Simulation summary

HSE06+D3 predicts that Ge2TeI2 (R-3m) has a calculated energy gap of 1.52 eV.
r2SCAN gives the Ru-Os compound RuOs3 (P6_3/mmc) a net magnetization of 0.00 μB/atom.
r2SCAN gives MgIn2O4 (R3m) a formation energy of -2.07 eV per atom.
r2SCAN predicts that platinum gold oxide (Pt2AuO6) (P4_2/mnm) has a crystal density of 11.21 g/cm^3, an energy relative to competing phases of 126 meV per atom, a cohesive energy (E_coh) of 3.83 eV per atom and a DOS at the Fermi level of 0.39 per eV per atom.
r2SCAN+U gives hafnium vanadium oxide (HfVO3) (Cmcm) a formation energy of -3.18 eV per atom.
r2SCAN gives potassium cobalt arsenide (KCo2As2) (I4/mmm) a r2SCAN resistivity of a square wire of width 8 nm at room temperature of 30.8 uOhm cm.
r2SCAN predicts that the Li-Cu-Al compound Li2Cu3Al (P6_3/mmc) has an ωp,mid/ωp,max (principal values) of 1, an α_sol (flat surface) of 21 %, a visible light transmission (VLT) at 10 nm film thickness of 38 %, a negative of the ratio of the real to the imaginary part of the permittivity at 800 nm of 1.57, an optical reflectivity at a wavelength of 800 nm of 83 % and a variation of reflectance R with polarisation at 800 nm of 3 points.
r2SCAN+rVV10 gives rubidium silver vanadium selenide (Rb2AgVSe4) (P4_2/nnm) a K0 of 30 GPa.
r2SCAN predicts that Bi4WO8Te(100) surface (Ima2) (remark: may be polar) has a surface formation energy of 1.14 J/m2.
HSE06 with spin-orbit coupling where it matters, at 300 K gives Ge2SeS (P2_1/m) a density of states effective mass for electrons mde with the HSE06 hybrid functional of 2.28 m0.
G₀W₀@r2SCAN gives lutetium zirconium nitride (Lu3ZrN4) (Pm-3m) a G0W0 quasiparticle lifetime of electrons 2 eV above the Fermi level of 5.6 fs, a G0W0 electron inelastic mean free path at 2 eV of 3.8 nm and a G0W0 electron inelastic mean free path at 5 eV of 1.4 nm.
r2SCAN gives the (101) face of Th-Re-Co compound ThReCo (Imma) a surface formation energy of 1.72 J/m2.
HSE06 gives Zn2AlTaN4 (Pna21) a formation energy of -0.82 eV per atom.
PBEsol, with HSE06's band energies gives magnesium tin nitride (MgSnN2) (R-3m) (carriers: electrons) an electron mobility along the highest-mobility axis (full matrix elements) of 1200 cm2/V·s, a μn in the basal plane of a hexagonal, trigonal or tetragonal structure of 1200 cm2/V·s, a μe along c of 960 cm2/V·s, an electron mobility weighted by the density-of-states effective mass to the power 3/2 of 99 cm2/V·s, an electron momentum relaxation time of 130 fs and a thermopower magnitude at an electron density of 10¹⁸ cm⁻³ from the same model of 240 uV/K.
r2SCAN+rVV10 gives TlBa2PbO6 (Pmna) an energy relative to competing phases of 78 meV per atom and a DOS at the Fermi level of 0.28 per eV per atom.
r2SCAN gives the (010) face of thallium lead indium selenide (TlPb2InSe4) (Cmmm) a surface formation energy of 0.28 J/m2.
r2SCAN gives Hf2S (P63/mmc) an α²F-weighted log-average phonon energy from r2SCAN of 15.2 meV and a product λ⟨ω²⟩ of EPC constant and mean square phonon frequency of 112 meV².
r2SCAN predicts that yttrium scandium telluride (Y6Sc7Te14) (R-3) has a K0 of 58 GPa.
r2SCAN gives ZnZr6Cl12 (R-3) a K0 of 26 GPa.
HSE06 gives magnesium mercury tin phosphide (MgHgSn2P4) (I-4) a calculated energy gap of 1.35 eV.
r2SCAN+rVV10 gives CdZnS2 (P-4m2) (temperature: 300) a lattice thermal conductivity along the most conductive direction at room temperature (BTE, r2SCAN) of 13.94 W m⁻¹ K⁻¹, an isotopically pure average lattice thermal conductivity at room temperature (r2SCAN, BTE) of 14.27 W m⁻¹ K⁻¹, a relative weight of four-phonon processes in the scattering of heat-conducting phonons at room temperature from r2SCAN with van der Waals interactions of 25 %, a thermal-conductivity-weighted median phonon mean free path at room temperature from r2SCAN BTE calculations of 140.2 nm, a κph,a (300 K, r2SCAN BTE) of 13.94 W m⁻¹ K⁻¹ and a κ_lat,b (300 K, BTE, r2SCAN) of 13.94 W m⁻¹ K⁻¹.
r2SCAN gives lanthanum tantalum oxide (LaTa2O6) (P4/mmm) a lowest principal plasma energy of 2.39 eV, an ωp,mid/ωp,max (principal values) of 1, an α_sol (flat surface) of 69 %, a visible light transmission (VLT) at 10 nm film thickness of 91 %, a negative of the ratio of the real to the imaginary part of the permittivity at 633 nm of 0.00 and an optical reflectivity at a wavelength of 633 nm of 7 %.
r2SCAN gives Na2Ni2Co3AlO12 (P31m) (remark: the magnetic order is undecided) a maximum magnetic moment on an individual atom of 0.44 μ_B, a saturation magnetisation μ_0M_s of 0.11 T and an energetic preference for ferromagnetism over the lowest-lying alternative ordering of 0.0 meV per magnetic atom.
r2SCAN+D4 predicts that La2Al2TeSe5 (Amm2) has a mean atomic volume of 24.1 Å^3/atom.
PBE0 gives magnesium niobium oxide (Mg3Nb2O8) (P2/c) a formation energy of -2.78 eV per atom.
r2SCAN gives Y2O2Te (I4/mmm) an electronic contribution to the dielectric constant of 6.30, a frequency of the lowest Γ-point optical mode of 66 cm-1 and a highest Γ-point phonon frequency including LO–TO splitting of 565 cm-1.
r2SCAN+rVV10 gives InSi2P(010) surface (Pmn2_1) a surface formation energy of 0.86 J/m2.
HSE06 predicts that lithium lanthanum vanadium oxide (LiLa2VO6) (P2_1/c) has a calculated energy gap of 3.27 eV.
r2SCAN+U predicts that MgV3O7 (Cm) has a crystal density of 3.64 g/cm^3 and an energy relative to competing phases of 93 meV per atom.
Boltzmann equation in r2SCAN predicts that Al2SeO6 (P-31m) (temperature: 300) has a lattice thermal conductivity (κxx + κyy + κzz)/3 at room temperature in r2SCAN of 35.2 W m⁻¹ K⁻¹, a smallest principal value of the lattice thermal conductivity tensor at room temperature from the Boltzmann transport equation with r²SCAN of 31.25 W m⁻¹ K⁻¹, a ratio of κL in the most conductive direction to that in the least conductive at room temperature (Boltzmann transport, r²SCAN) of 1.38, a r2SCAN BTE mode-averaged phonon linewidth normalized by frequency at room temperature of 0.62 % and a wave-like tunneling fraction of the lattice thermal conductivity at room temperature from the Boltzmann transport equation with r2SCAN of 1.36 %.
r2SCAN gives ScTiO2(BO3) (Cc) (temperature: 300, grain: 20) a lattice thermal conductivity along the most conductive direction at room temperature (BTE, r2SCAN) of 6.13 W m⁻¹ K⁻¹, an isotopically pure average lattice thermal conductivity at room temperature (r2SCAN, BTE) of 5.34 W m⁻¹ K⁻¹, a 4-phonon to total scattering rate ratio for heat-carrying modes (phonon BTE, r2SCAN, 300 K) of 6.0 %, a thermal-conductivity-weighted median phonon mean free path at room temperature from r2SCAN BTE calculations of 22.3 nm, a κph,a (300 K, r2SCAN BTE) of 5.99 W m⁻¹ K⁻¹ and a κ_lat,b (300 K, BTE, r2SCAN) of 4.54 W m⁻¹ K⁻¹.
Boltzmann equation in r2SCAN+rVV10, with S's mass set to 79 predicts that gold sulfide (AuS) (C2/m) (temperature: 300, mass of: S, mass: 79.0) has a share of κ_lat due to interband phonon tunnelling at room temperature (r2SCAN, Boltzmann equation, mass substitution on one element) of 0.28 %, a 4-phonon to total scattering rate ratio τ_4ph⁻¹/τ_tot⁻¹ for heat-carrying modes with one element's mass rescaled (phonon BTE, r2SCAN, 300 K) of 13.5 %, a Λ50 at room temperature (phonon BTE, r2SCAN, mass of one element changed) of 46.0 nm, a κph,a (300 K, r2SCAN BTE, modified mass for one atomic species) of 2.40 W m⁻¹ K⁻¹, a b-direction κph at room temperature from the Peierls–Boltzmann equation at the r²SCAN level, with one element assigned a different atomic mass of 22.36 W m⁻¹ K⁻¹ and a r²SCAN Boltzmann transport lattice thermal conductivity κ_lat along c at room temperature with an artificial mass for one element of 8.66 W m⁻¹ K⁻¹.